First-principles data

monoclinic HfO₂ (P2₁/c), vacancy–zirconium defect pair (V_O–Zr_Hf); DFT-HSE06; transition level above valence band (+2/+1): 3.58 eV; transition level below conduction band (+2/+1): 2.10 eV; transition level above valence band (+1/0): 4.02 eV; transition level below conduction band (+1/0): 1.67 eV; transition level above valence band (0/-1): 5.15 eV; transition level below conduction band (0/-1): 0.54 eV
IrRhMg₄La₂ (010) surface (Amm2), IrRhMg4La2-terminated, with IrRhMg4La2 beneath; DFT-r2SCAN; tensile surface stress averaged over directions: 0.8 N/m